First-principles data

orthorhombic Ca6Ag5Ga (Cmmm) was studied in DFT (r2SCAN), where its volume equals 24.9 Å³ per atom.